DFT results

According to PBEsol, Li2PdF3Br (Amm2) has a mass per unit volume of 4.361 g/cm3, a mean nearest-neighbour (NN) spacing of 2.018 Å, an a-axis length of 2.842 Å, a b of 8.873 Å, a unit-cell parameter c of 7.766 Å and an average Li-site bond length (6 nearest neighbors) of 2.287 Å.
According to PBEsol, Ca2IrNiO6 (I4/m) has a mass per unit volume of 6.557 g/cm3, a mean nearest-neighbour (NN) spacing of 2.006 Å, an a-axis length of 5.169 Å, a unit-cell parameter c of 8.097 Å and an average Ca-site bond length (12 nearest neighbors) of 2.700 Å.
At the HSE06 level, Cu2CoSiS4 (Pc) (remark: not the ground state) shows a mass per unit volume of 3.902 g/cm3, a mean nearest-neighbour (NN) spacing of 2.204 Å, an a-axis length of 6.133 Å, a b of 6.407 Å, a unit-cell parameter c of 9.616 Å and a lattice angle β of the conventional cell of 129.6 deg. Experimentally, Cu2CoSiS4 (tetragonal, I-42m) has a density of 3.96 g/cm³ (calculated from X-ray cell).
According to r2SCAN, Hg2Be3S3Te2 (R3m) has a mass per unit volume of 5.895 g/cm3, a mean nearest-neighbour (NN) spacing of 2.274 Å, an a-axis length of 3.911 Å, a unit-cell parameter c of 49.72 Å and an average Be-site bond length (4 nearest neighbors) of 2.317 Å.
At the r2SCAN level, La2Rh4NiPtB2 (I4/mmm) shows a mass per unit volume of 10.44 g/cm3, a mean nearest-neighbour (NN) spacing of 2.272 Å, an a-axis length of 6.070 Å, a unit-cell parameter c of 8.329 Å and an average Pt-site bond length (2 nearest neighbors) of 2.170 Å.
At the r2SCAN level, Fe6BSi2 (P-62m) shows a mass per unit volume of 6.928 g/cm3, a mean nearest-neighbour (NN) spacing of 2.249 Å, an a-axis length of 6.155 Å, a unit-cell parameter c of 2.937 Å and a mean interatomic distance between silicon and its 9 nearest neighbouring atoms of 2.402 Å.
At the r2SCAN level, Ta4Al3GaB4 (Cm) shows a mass per unit volume of 10.21 g/cm3, a mean nearest-neighbour (NN) spacing of 2.223 Å, an a-axis length of 6.660 Å, a b of 6.175 Å, a unit-cell parameter c of 7.448 Å and a lattice angle β of the conventional cell of 102.9 deg.
At the HSE06 level, Cs2P2S5O (Imm2) shows a mass per unit volume of 2.584 g/cm3, a mean nearest-neighbour (NN) spacing of 2.242 Å, an a-axis length of 7.302 Å, a b of 9.362 Å, a unit-cell parameter c of 9.474 Å and a mean nearest-neighbour distance of S of 1.996 Å.
At the r2SCAN level, LiAgGa2Te4 (I-4) shows a mass per unit volume of 5.234 g/cm3, a mean nearest-neighbour (NN) spacing of 2.670 Å, an a-axis length of 6.363 Å, a unit-cell parameter c of 11.98 Å and an average Te-site bond length (4 nearest neighbors) of 2.704 Å.
At the r2SCAN level, NbCoGe (P4/nmm) shows a mass per unit volume of 8.805 g/cm3, a mean nearest-neighbour (NN) spacing of 2.472 Å, an a-axis length of 3.681 Å, a unit-cell parameter c of 6.250 Å and an average Nb-site bond length (9 nearest neighbors) of 2.711 Å.
According to r2SCAN, MgHg5S5Se (Cm) has a mass per unit volume of 6.738 g/cm3, a mean nearest-neighbour (NN) spacing of 2.536 Å, an a-axis length of 18.22 Å, a b of 4.200 Å, a unit-cell parameter c of 8.391 Å and a lattice angle β of the conventional cell of 103.5 deg.
According to r2SCAN, Pt2CdGa2 (P-3m1) has a mass per unit volume of 12.10 g/cm3, a mean nearest-neighbour (NN) spacing of 2.520 Å, an a-axis length of 4.424 Å, a unit-cell parameter c of 5.200 Å and an average Cd-site bond length (6 nearest neighbors) of 2.736 Å.
At the r2SCAN level, PtRhB2 (F222) shows a mass per unit volume of 9.918 g/cm3, a mean nearest-neighbour (NN) spacing of 1.934 Å, a mean interatomic distance between platinum and its 4 nearest neighbouring atoms of 2.143 Å and a mean interatomic distance between rhodium and its 4 nearest neighbouring atoms of 2.143 Å.
According to r2SCAN, vacancy-ordered double perovskite Cs2PtBr6 (Fm-3m) has a mass per unit volume of 4.962 g/cm3, a mean nearest-neighbour (NN) spacing of 2.790 Å, an a-axis length of 10.80 Å and an average Pt-site bond length (6 nearest neighbors) of 2.495 Å. When it is measured, a = 10.67 Å (K2PtCl6 type).
According to r2SCAN, In2Ga2AlAs5 (I-4m2) has a mass per unit volume of 5.130 g/cm3, a mean nearest-neighbour (NN) spacing of 2.502 Å, an a-axis length of 4.127 Å, a unit-cell parameter c of 29.30 Å and an average As-site bond length (4 nearest neighbors) of 2.532 Å.
According to r2SCAN, Ba6MgZnO8 (R32) has a mass per unit volume of 5.763 g/cm3, a mean nearest-neighbour (NN) spacing of 2.317 Å, an a-axis length of 7.948 Å, a unit-cell parameter c of 16.46 Å, a mean interatomic distance between zinc and its 3 nearest neighbouring atoms of 1.880 Å and a mean interatomic distance between magnesium and its 3 nearest neighbouring atoms of 1.883 Å.